Calculated properties

Calculations on the (001) facet of ZrIr2Si in Cmcm (slab thickness = 6.9 Å) with r2SCAN+SOC yield a work function of 4.6 eV.